Calculated properties

MoV3Se8 (C2/m), -1.6% biaxial strain in the (001) plane
functional: GGA-PBEsol
longest distance from Se to its first shell of neighbours: 2.487 Å
strain normal to the (001) plane: 0.644 %

lead(II) selenide (PbSe) (Cmcm), at a pressure of 3 GPa
functional: rev-vdW-DF2
longest distance from Se to its first shell of neighbours: 3.046 Å
change in volume: -6.606 %